DFT results

[r2SCAN+D3(BJ)-ATM+SOC] (110)-oriented MgRu2Al3 surface (P4/mmm, no. 123), 8.7 Å thick film: surface energy γ = 2.03 J/m^2
[GGA-PBEsol] (11-20)-oriented ScCo2ZnGe2 surface (P-3m1, no. 164), 5.9 Å thick film: work function = 4.53 eV
[optB88-vdW] Sr8BiSb5 (I-4, no. 82): density of states N(E) averaged over approximately EF ± 0.4 eV = 0.760 states/eV per atom
[HSE06] Ta2Ru (P-3m1, no. 164), Pt at the Ru position (PtRu), 1 out of 12: density of states N(E) averaged over approximately EF ± 0.4 eV = 0.341 states/eV per atom